Relaxed structures from a DFT study of the reaction SiH3N(CH3)2* → N(CH3)2* + SiH3* on Si-terminated NbSi2(10-12) precovered with 7.8 CH3 per nm²

They can include metastable forms and reference structures, such as a clean host or a free molecule. Learned potentials proposed many of the starting structures, and made any amorphous part.

A slab (C12H36Nb27Si60), relaxed in rev-vdW-DF2 with the first 45 atoms held:
135
Lattice="14.3393 0 0 -4.658 10.7008 0 0 0 27.5" pbc="T T F"
Si 10.837 1.617 6
Si 6.56 2.243 6.037
Si -0.275 5.184 6
Si 9.787 5.81 6.037
Si 2.952 8.751 6
Si -1.325 9.377 6.037
Si 13.782 0.504 6.487
Si 2.67 4.071 6.487
Si 5.897 7.638 6.487
Nb 8.364 0.541 6.881
Si 4.105 1.081 6.863
Nb 11.592 4.108 6.881
Si 7.332 4.648 6.863
Nb 0.479 7.674 6.881
Si 10.559 8.215 6.863
Nb 0.284 2.986 7.313
Nb 3.511 6.553 7.313
Nb 6.738 10.12 7.313
Nb 1.702 0.082 7.744
Nb 4.929 3.648 7.744
Nb 8.156 7.215 7.744
Si 9.119 3.031 7.763
Si -1.993 6.598 7.763
Si 1.234 10.165 7.763
Si 12.238 1.901 8.138
Si 1.126 5.468 8.138
Si 4.353 9.035 8.138
Si 6.803 2.023 8.588
Si 2.526 2.649 8.626
Si 10.03 5.59 8.588
Si 5.753 6.216 8.626
Si -1.082 9.157 8.588
Si 8.981 9.783 8.626
Si 9.748 0.911 9.076
Si -1.364 4.478 9.076
Si 1.863 8.045 9.076
Nb 4.331 0.947 9.47
Si 0.071 1.487 9.451
Nb 7.558 4.514 9.47
Si 3.298 5.054 9.451
Nb 10.785 8.081 9.47
Si 6.525 8.621 9.451
Nb 10.589 3.393 9.901
Nb -0.523 6.96 9.901
Nb 2.704 10.526 9.901
Nb 12.018 0.5 10.323
Si 5.068 3.432 10.322
Si 8.333 6.997 10.317
Nb 4.129 7.624 10.268
Si -2.791 10.571 10.311
Nb 0.898 4.085 10.394
Si 8.215 2.293 10.704
Si 11.423 5.844 10.695
Si 0.336 9.423 10.703
Si 1.751 6.665 11.099
Si 5.975 6.005 11.234
Si 9.183 9.56 11.24
Si 4.934 10.205 11.247
Si 2.668 2.478 11.302
Si 12.848 3.085 11.307
Si 5.685 1.364 11.715
Si 8.929 4.908 11.805
Si -2.131 8.465 11.763
Nb 0.277 1.314 11.977
Nb 3.577 5.024 11.992
Nb 6.751 8.515 11.965
Si -0.795 5.503 12.113
Si 2.541 9.043 12.139
Si 10.369 1.928 12.15
Nb 3.342 0.227 12.372
Nb 6.572 3.772 12.385
Nb 9.843 7.341 12.382
Nb 7.904 0.862 12.82
Si 4.425 7.601 12.814
Nb 0.194 7.927 12.825
Si 12.091 0.347 12.948
Nb 11.18 4.468 12.878
Si 4.132 2.735 13.205
Si 1.284 5.045 13.24
Si 7.439 6.335 13.171
Si -3.645 9.846 13.155
Si 0.947 10.329 13.536
Si 8.865 3.135 13.701
Si -2.247 6.708 13.756
Si 2.456 7.085 13.985
Si -0.696 1.598 14.341
H -1.432 3.953 14.324
Si 6.178 9.307 14.3
H 9.434 0.683 14.399
H 11.469 2.8 14.438
H 9.439 7.84 14.417
H 6.3 4.366 14.547
H 3.773 9.838 14.541
C 9.905 8.864 14.602
C 6.668 5.427 14.683
C 12.49 3.041 14.806
H 7.175 1.277 14.889
H 1.083 3.201 14.898
H -0.194 8.231 14.874
H 9.032 9.443 14.928
C 4.697 10.36 14.851
C 1.082 4.298 15
H 10.44 4.894 14.975
H 5.764 5.977 14.99
C 6.321 0.562 15.056
C -1.112 7.599 15.062
C 11.133 5.729 15.212
H 5.518 1.214 15.43
H 7.37 5.369 15.526
H -3.761 8.722 15.459
C 8.909 3.17 15.647
H 0.19 4.62 15.556
H 1.979 4.563 15.577
H 10.471 6.491 15.646
H -1.76 8.312 15.595
H -0.778 6.827 15.77
H 1.989 10.565 15.841
H 12.396 3.257 15.882
C 2.837 7.063 15.863
H 7.618 7.943 15.927
H 4.632 10.546 15.936
H 9.724 2.515 15.996
H 11.828 5.369 15.983
C 6.781 8.649 15.983
H 0.693 0.321 16.07
C -0.196 0.964 16.076
H 7.963 2.778 16.051
H 9.074 4.158 16.097
H 3.595 6.306 16.122
H 3.226 8.051 16.16
H 1.929 6.863 16.453
H 5.927 8.137 16.459
H 13.326 0.443 16.599
H 7.064 9.485 16.644
H 0.046 1.863 16.667
